Calculated properties

When the reaction O-H* + Sn(tBu)(NMe2)3 → O-Sn(tBu)(NMe2)2* + HNMe2 (first ligand exchange) on hydroxylated wurtzite ZnO(0001), with 5.6 bridging OH per nm² (1.08 nm² cell) is calculated with RPBE//r²SCAN+rVV10 (remark: not checked against measurements; the polar slab has an unscreened field), the adsorption energy before reaction (negative if bound) is 0.87 eV, the reaction energy (from the separated reactants to the separated products) is -0.04 eV, the reaction energy (from the separated reactants to the separated products, at the best site found) is 0.24 eV, the reaction energy (from the separated reactants to the adsorbed products, before desorption) is 0.08 eV and the desorption energy of the gaseous product is -0.12 eV.
When an In atom (bonded to 6 O; 2.66 Å from the defect) (the higher in coupling of 2 such) at an O vacancy holding two H (charge +2; as one H on metal and a hydroxyl; the missing O was bonded to 4 In; nearest metals In at 2.0 Å, In at 2.3 Å, In at 2.4 Å, In at 3.0 Å and In at 3.7 Å) in amorphous In2O3 is calculated with HSE06 on r²SCAN geometries (remark: such values missed their lab check, which had only other elements; a learned potential made the glass), the quadrupole coupling C_Q of ¹¹⁵In is 227 MHz.
We ran ωB97M-V//ωB97X-D3(BJ) on the gas-phase dissociation Ga(iPr)3⁻ → Ga(iPr)2⁻ + iPr (remark: not checked against measurements) and found that its dissociation energy at 0 K is 1.74 eV.
We ran r²SCAN+rVV10 on one Sn atom on defect-free freestanding single-layer GaS (transition state for permeation through the layer) and found that its distance from the sheet's mid-plane is 1.17 Å, its Bader charge of Sn is 0.11 e, its Hirshfeld moment of Sn is 0.00 μB, its net spin moment is 0 μB, its shortest Sn-Ga distance is 2.59 Å and its deformation energy of the sheet is 5.69 eV.